Simulation summary

1. OH-terminated amorphous SiO2 (4.1 OH nm⁻²), Nb atom (in F3Nb; bonded to 3 F, and to 3 O of the surface) of the adsorbed product of the step O-H* + O-NbF4* → (O)2NbF3* + HF (earlier: NbF5 monomer binds at O-H and loses F as HF), surface concentration Γ = 0.69 nm⁻²: PBEsol ΔSCF on r²SCAN+rVV10 geometries (remark: its lab check passed, but had no case like this; one small patch, and a learned potential made the glass; the surface is metastable, as it has a lower form; its calibration, in a metal, may not carry over; the product may have lower forms; less sure, as electrons probably drifted into a level that the hole pulls down; less sure for a transition metal in a compound) binding energy E_b of the niobium 3d5/2 level with respect to the vacuum level of the surface without adsorbates (calibrated to one measured line) 214.15 eV